First-principles data

compound  symmetry  case  theory  result
tetragonal ScHfZr2N  P4/mmm  -  DFT-PBEsol  elastic constant C33 240.2 GPa; elastic constant C44 83.34 GPa; direction-averaged Drude plasma frequency 3.610 eV; ab-plane unscreened plasma frequency 3.760 eV; ħω_p,c 3.292 eV; orientation-averaged ρλ product 12.55 10⁻¹⁶ Ω m²
orthorhombic Cs2PtCl2Br2  Pmm2  biaxially strained by -3% in the (001) plane  vdW-DF3-opt2  mean atomic volume 36 Å³ per atom
monoclinic ordered Mg0.75Zn0.25O  Pm  -  r2SCAN+D3(BJ)-ATM  E_f -2.6 eV/atom
monoclinic NbWVC3  Cm  -  DFT-r2SCAN  electron-phonon coupling strength λ 0.832; electronic MFP λe (T = 300 K) 2.096 nm